First-principles data

formula  symmetry  theory  average DOS within approximately ±0.2 eV of the Fermi level [states/eV per atom]  largest on-site spin moment [μ_B]  maximum absolute local orbital moment [μ_B]
CoNi$_5$  P$\bar{6}$m2, #187  AM05+SOC  1.587  1.705  0.070